cubic intermetallic TaOsZnAl [F-43m]
functional: r2SCANh
net magnetic moment μ: 0.00 μB per atom

cubic intermetallic Ti2NbMo [Fm-3m]
functional: r2SCAN
ρ: 7.18 g/cm³
cohesive energy per atom: 5.29 eV per atom
total DOS at the Fermi energy: 1.911 per eV per atom

CoV2Se4 [C2/m]
functional: r2SCAN
ρ: 5.99 g/cm³
energy relative to competing phases: 19 meV/atom
cohesive energy per atom: 4.25 eV per atom

orthorhombic strontium bismuth fluoride SrBiF6 [Cmme]
functional: r2SCAN
formation enthalpy: -2.96 eV per atom

BeP2N4 [P21/m]
functional: PBE
calculated bandgap: 2.50 eV

tetragonal Li3Mn2GeAs [P4mm]
functional: r2SCAN
maximal altermagnetic spin-splitting energy: 0.83 eV
average AM spin splitting: 0.169 eV
energy by which the lowest altermagnetic ordering is favored over its best non-AM competitor: 2.1 meV per magnetic atom

tetragonal barium platinum carbide BaPtC2 [P4/nmm]
functional: r2SCAN+rVV10
net magnetic moment μ: 0.00 μB per atom

CoS2O7 [C2]
functional: PBEsol+U+V
d-state share of the valence band edge calculated with PBEsol+U+V: 2 %
average U value from linear response theory: 8.62 eV
average metal–ligand intersite Hubbard V from linear response: 1.32 eV